formula  space group  system  method  result
GaInAsBi  R3m  -  DFT (PBE)  ΔEf -0.12 eV per atom
Bi₃SbSe₃Te₃  -  two-dimensional crystal  hybrid DFT (HSE06)  EA 4.79 eV
rock-salt strontium sulphide  No. 225  at 3 GPa  DFT (PBE)  average electron effective mass 0.41 m_0
rhombohedral WZrLi₂O₆  No. 146  -1.5% biaxial strain in the (0001) plane  DFT (PBEsol)  εzz (z normal to the (0001) plane) 0.997 %